Computed values

r2SCAN + SOC gives BaPdP$_2$O$_8$ [#12] (remark: The undoped crystal's own electrons and holes change the coefficient by 10 μV/K or more up to 10¹⁸ per cm³ at 900 K, and the second set's often at heavier doping and lower temperature too. Those values hang on the gap, and on giving electrons and holes the same relaxation time. r2SCAN usually makes a gap too narrow. HSE06 gives these bands a gap of 2.62 eV) a thermoelectric power of the undoped crystal at 600 K with density-of-states scattering of -163 μV K⁻¹ and a thermoelectric power of the undoped crystal at 900 K with density-of-states scattering of -41 μV K⁻¹.